Simulation summary

Cd$_{2}$S$_{2}$Se$_{3}$Zn$_{3}$(100) slab [Imm2], 6.0 Å thick film / HSE06 / IP 6.13 eV